compound & space group & method & remark & ΔE_f [eV per atom] \\
\hline
Ti4PtS5Se5 & P3m1 & hybrid DFT (HSE06) & doubtful: it includes the strain energy of another functional's geometry & -1.18 \\